Calculated properties

Calculations on cubic Ru2Si [Fm-3m] with hybrid DFT (HSE06) yield a V/N of 14 Å3/atom.
Calculations on orthorhombic RhAgGeS4 [Imma] with DFT-PBEsol yield a V/N of 18 Å3/atom.
Calculations on tetragonal indium monoxide (InO) [I4/mmm] with DFT-PBEsol yield a V/N of 18 Å3/atom.
Calculations on rhombohedral Rh3La2Ge [R-3m] ((0001) plane strained biaxially by -4.5%) with hybrid DFT (HSE06) yield a V/N of 18 Å3/atom.